{"formula": "Li-Ga co-doped wurtzite ZnO with 8.33% Li and 8.33% Ga on the cation sites", "case": "cell and ions relaxed to zero stress, single Zn40Li4Ga4O48 SQS cell", "xc": "DFT (LDA)", "remark": "the same calculation in r2SCAN+rVV10 missed its lab check", "basal-plane high-frequency permittivity ε∞,11, 3 ∥ c": 4.81, "ε∞,∥": 4.85}
{"formula": "gas-phase dissociative electron attachment e⁻ + RuMeCl → RuMe + Cl⁻", "xc": "PBE0-D3(BJ)//ωB97X-D3(BJ)", "remark": "not checked against measurements; a ground state's spin is unsure", "thermodynamic threshold energy at 0 K [eV]": 0.18}